First-principles data

Task: estimate the PBEsol ΔSCF on r2SCAN+rVV10 geometries result for a surface Pt atom (bonded to H and 9 Pt, and to Si of the adsorbate; 0.2 Å above the adsorbate-free surface's top heavy atom) beside reacted SiHMe3 (split into C3H9Si (on Pt) and H (on Pt)) on bare Pt(111) (coverage 0.94 per nm²) (remark: its lab check passed, but had no case like this; other products may be lower).
Answer: Pt 4f7/2 core-level binding energy (CLBE, Fermi-level reference, aligned to one measured peak) 71.43 eV and Pt 4f7/2 binding energy shift relative to the substrate peak 0.37 eV